First-principles data

1. Zr2BeP in P21/m: r2SCAN average QTAIM atomic volume of Zr 15.7 Å³, average QTAIM atomic volume of Be 9.8 Å³, average QTAIM atomic volume of P 23.0 Å³
2. tetragonal WPd<sub>8</sub> in I4/mmm, tetragonal: r2SCAN average QTAIM atomic volume of W 13.4 Å³, average QTAIM atomic volume of Pd 15.0 Å³